DFT results

| Crystal | Symmetry | System | Method | Remark | Result |
|---|---|---|---|---|---|
| Co4Fe2ZnAl | P4/mmm | m/n superlattice, m = 2, n = 2 | DFT (PBEsol) | - | atomic volume 11.1 Å³ per atom |
| Ni4PtCuFe2 | P2/m | m/n superlattice, m = 1, n = 1 | DFT (PBE) | - | atomic volume 12.0 Å³ per atom |
| FeCo2CSn | P4/mmm | - | DFT-LDA | doubtful | formation energy -0.11 eV/atom |
| Ga2In2SbAs3 | R3m | - | PBE+D3(BJ) | doubtful: it includes the strain energy of another functional's geometry | formation energy -0.13 eV/atom |
| SnSe2 | - | 2D sheet, parallel-stacked bilayer, Se on top of Sn | PBE+D3(BJ) | - | calculated bandgap energy 0.49 eV |
| Bi2Mg2Ca | P-3m1 | - | GLLB-SC | - | calculated bandgap energy 1.42 eV |
| FeCrC2 | P-6m2 | - | DFT (PBE) | - | calculated bandgap energy 0.00 eV |
| fcc Ir | Fm-3m | - | PBE+SOC | - | electronic DOS in a window of about ±0.4 eV centered on the Fermi energy 1.011 states/eV per atom |